tetragonal Ca<sub>2</sub>ZnIn<sub>5</sub> (I4/mmm) by DFT-r2SCAN => plasma frequency 6.44 eV, rms Fermi velocity ⟨v_F²⟩^(1/2) 9.96 ×10⁵ m/s, ρλ 12.5 ×10⁻¹⁶ Ω m², minimum plasma energy ħω_p 6.30 eV, ħω_p (max) 6.51 eV, resistivity–mean free path product along the best axis 12.3 ×10⁻¹⁶ Ω m²
RuFeYGe2 (I-4m2, No. 119) by DFT-r2SCAN => shortest Fe–Ge bond length 2.45 angstrom, shortest Ru–Ge bond length 2.45 angstrom, shortest Y–Ge bond length 3.09 angstrom
orthorhombic Li<sub>2</sub>NiO<sub>2</sub> (Immm) by DFT-HSE06 => calculated VBM–CBM gap 3.78 eV
orthorhombic LaCu<sub>3</sub>Al<sub>5</sub> (Cmcm) by DFT-r2SCAN => Al 3p orbital occupancy per atom 2.4, E<sub>F</sub>-referenced center of mass of the occupied Al 3p partial DOS -3.68 eV